Simulation summary

| Compound | System | Method | Remark | Result |
|---|---|---|---|---|
| conversion of one Mo(CH2CHCH2)4(g) with 24 N2O(g) to Mo(s), releasing 12 CO2(g), 10 H2(g) and 24 N2(g) | - | CCSD(T) with measured sublimation enthalpies | - | ΔH_298K for the reaction -73.44 eV |
| diamond cubic elemental silicon | defect pair of a N substitutional and a C substitutional, charge 0, spin 1/2, about C3v symmetry, nucleus: Si with 4 Si at 2.35 to 2.38 Å, 3.38 Å from the atom with the most spin, mean of 3 alike | DD-PBE0 on HSE06 geometries | sensitive to the k-mesh | Voronoi spin population of the atom 0.045 electrons |